Calculated properties

With r2SCAN+rVV10, we obtain for Rh2SiSe5 [C2/m, no. 12] an E_form of -0.57 eV atom⁻¹.
Calculations on CoAl3O4F4 [Pmm2] with r2SCAN+U+rVV10 yield a magnetic moment of 0.00 μB per atom.
With r2SCAN+rVV10, we obtain for RuSiO5 [P1, no. 1] a theoretical band-gap energy of 0.00 eV.
Calculations on Cu2O3 [Fdd2] with r2SCAN meta-GGA yield a compression modulus of 118 GPa.
Calculations on Ti6MnSb [Pm-3, no. 200] with DFT (PBEsol) yield an E_form of -0.19 eV atom⁻¹.
Calculations on triplite-type lithium iron fluorosulfate with r2SCAN+U yield an E_form of -2.02 eV atom⁻¹.
With HSE06 hybrid DFT, we obtain for Na4CaCd3Zr2O10 [P1, no. 1] a volume of 12.8 A^3/atom.
With r2SCAN meta-GGA, we obtain for Al7Si8 [P-3, no. 147] (NSP calculation) a theoretical band-gap energy of 0.00 eV.
With PBE0, we obtain for Si5C2O14 [P-4n2, no. 118] a volume of 15.0 A^3/atom.
With r2SCAN meta-GGA, we obtain for BaSrCrRuO6 [P63mc, no. 186] an E_form of -2.42 eV atom⁻¹.
Calculations on AuSnF3 [P21/m, no. 11] with r2SCAN+rVV10 yield a D_calc of 7.95 g/cc, an E_compound − E_competing phases of 221 meV atom⁻¹ and a cohesive energy per atom of 3.88 eV atom⁻¹.
With r2SCAN meta-GGA, we obtain for the (101) surface of B4C [Cmc21] (remark: may be polar) a surface energy of 3.47 J m-2.
Calculations on ThZr2Se3S3 [C2/m, no. 12] with r2SCAN+rVV10 yield an E_form of -1.79 eV atom⁻¹.
With r2SCAN meta-GGA, we obtain for Ti5VNi4 [P4/m] a G-modulus of 56.1 GPa and a Young's modulus of elasticity of 150 GPa.
With r2SCAN meta-GGA, we obtain for BaY2SnSe6 [Pnnm, no. 58] a D_calc of 5.69 g/cc, an E_compound − E_competing phases of 36 meV atom⁻¹ and a cohesive energy per atom of 4.58 eV atom⁻¹.
Calculations on LiMg2CoMn2O8 [P43212] with r2SCAN+U yield a theoretical direct gap E_g^dir of 2.19 eV.
Calculations on a Mn3C6N8S3(0001) slab [P-6, no. 174] with r2SCAN+U+rVV10 yield a surface energy of 0.04 J m-2.
Calculations on BaMnNbO5 [P-1, no. 2] with r2SCAN+U yield a D_calc of 5.61 g/cc.
Calculations on Li7O2 [P-3m1, no. 164] with r2SCAN meta-GGA yield an E_form of -1.31 eV atom⁻¹.
Calculations on BaYCuTe3 [Cmcm] with r2SCAN+rVV10 yield an E_form of -1.48 eV atom⁻¹.
With G0W0 from r2SCAN, before the exciton, we obtain for apatite-type Ba10(PO4)6S a one-shot GW bandgap before subtracting the exciton binding energy of 5.23 eV.
With r2SCAN meta-GGA, we obtain for Hf3TiN5 [P-1, no. 2] a volume of 12.1 A^3/atom.
With r2SCAN+DMFT at 600 K with a fixed double counting, we obtain for Co3MnTa4Te8 [P3m1, no. 156] (double counting: fixed, bands: r2scan, kelvin: 600) a DMFT magnetic-ion character of the band-edge states (lesser of the two edge values, 0 if there is no gap or a broad band defines it) of 0.00 %.
Calculations on Co6RhPd [Fm-3m, no. 225] with r2SCAN meta-GGA yield a G-modulus of 87 GPa and a Young's modulus of elasticity of 228 GPa.
Calculations on MgPdC [Pmmn, no. 59] with r2SCAN meta-GGA yield a theoretical band-gap energy of 0.00 eV.
With r2SCAN+rVV10, we obtain for AuTaSbS5 [P-1] an E_form of -0.45 eV atom⁻¹.
Calculations on holmium oxychloride (HoOCl) [P4/ncc, no. 130] (orbitals: Cl Ho O) with r2SCAN+rVV10 yield a Cl s contribution to the monolayer conduction band minimum of 4 %, a monolayer CBM Cl(p) fraction of 1 %, a Ho s contribution to the monolayer conduction band minimum of 55 %, a Ho-d weight at the CBM (freestanding layer) of 34 %, an O s contribution to the monolayer conduction band minimum of 0.00 % and a monolayer CBM O(p) fraction of 1 %.
Calculations on an Y2Rh3AuHg2(110) slab [Cmmm, no. 65] with r2SCAN+rVV10 yield a surface energy of 1.59 J m-2.
With r2SCAN meta-GGA, we obtain for Ni4PtCu [Amm2, no. 38] a compression modulus of 212 GPa.
Calculations on Gd2Ni2O5 [Cmcm, no. 63] with r2SCAN+U yield a D_calc of 6.61 g/cc and an E_compound − E_competing phases of 320 meV atom⁻¹.
With r2SCAN+rVV10, we obtain for Ca5MnBi2N2 [P4/mmm, no. 123] a volume of 21.8 A^3/atom.
Calculations on Mg3InN3 [P21/c, no. 14] with r2SCAN meta-GGA yield a magnetic moment of 0.00 μB per atom.